Calculations on a surface Hf atom (bonded to 6 O, and to N of the adsorbate; 1.4 Å below the adsorbate-free surface's top heavy atom) beside intact adsorbed Zr(NMe2)4 on amorphous HfO₂ with a surface OH density of 6.7 nm⁻² (0.84 nm⁻² coverage) with r²SCAN ΔSCF on r²SCAN+rVV10 geometries (remark: its lab check passed, but had no case like this; one small patch, and a learned potential made the glass; its calibration, in a metal, may not carry over; at best metastable, as a reacted form is lower; a bond of the surface opens; less sure for a transition metal in a compound) yield a Hf 4f7/2 BE (vs. E_vac of the adsorbate-free surface, one-point calibration to experiment) of 21.08 eV.